Simulation summary

- triclinic OsC₆N₄H₈Cl₄ (space group P1̄, #2): r2SCAN+rVV10 Os 5d orbital occupancy per atom 6.0, centre of gravity of the occupied Os 5d states with respect to the top of the valence band -3.18 eV, C 2p orbital occupancy per atom 2.8, centre of gravity of the occupied C 2p states with respect to the top of the valence band -5.33 eV, N 2p orbital occupancy per atom 3.3, centre of gravity of the occupied N 2p states with respect to the top of the valence band -6.49 eV
- tetragonal TiFeAs (space group P4/nmm, #129): DFT (r2SCAN) Ti 3d orbital occupancy per atom 3.1, Ti 3d-band center vs. E_F (occupied states) -2.18 eV, Fe 3d orbital occupancy per atom 6.8, Fe 3d-band center vs. E_F (occupied states) -2.90 eV, As 4s orbital occupancy per atom 1.5, As 4s-band center vs. E_F (occupied states) -12.64 eV
- monoclinic Co₅IrTe₁₂ (space group C2/m, #12): r2SCAN+rVV10 Co 3d orbital occupancy per atom 8.0, Co 3d-band center vs. E_F (occupied states) -1.59 eV, Ir 5d orbital occupancy per atom 8.1, Ir 5d-band center vs. E_F (occupied states) -2.89 eV, Te 5s orbital occupancy per atom 1.9, Te 5s-band center vs. E_F (occupied states) -11.48 eV
- tetragonal Pd₅BiSe (space group P4/mmm, #123): DFT (r2SCAN) Se 4p orbital occupancy per atom 4.2, Se 4p-band center vs. E_F (occupied states) -5.61 eV
- orthorhombic V₃C (space group Pmmn, #59): DFT (r2SCAN) V 3d orbital occupancy per atom 3.9, V 3d-band center vs. E_F (occupied states) -1.94 eV, C 2p orbital occupancy per atom 3.3, C 2p-band center vs. E_F (occupied states) -4.43 eV
- monoclinic La₂Ti₃O₉ (space group P2₁, #4): DFT (r2SCAN) O 2p orbital occupancy per atom 4.8, centre of gravity of the occupied O 2p states with respect to the top of the valence band -1.77 eV
- MgAg2In (space group P63/mmc): DFT (r2SCAN) Ag 4d orbital occupancy per atom 9.8, Ag 4d-band center vs. E_F (occupied states) -5.48 eV, In 5s orbital occupancy per atom 1.5, In 5s-band center vs. E_F (occupied states) -5.89 eV, In 5p orbital occupancy per atom 3.0, In 5p-band center vs. E_F (occupied states) -2.76 eV
- orthorhombic C₁₃H₁₄Cl₂CoN₂ (space group Imm2, #44): r2SCAN+rVV10 N 2p orbital occupancy per atom 4.0, centre of gravity of the occupied N 2p states with respect to the top of the valence band -6.71 eV, H 1s orbital occupancy per atom 0.6, centre of gravity of the occupied H 1s states with respect to the top of the valence band -6.24 eV, Co 3d orbital occupancy per atom 7.3, centre of gravity of the occupied Co 3d states with respect to the top of the valence band -2.03 eV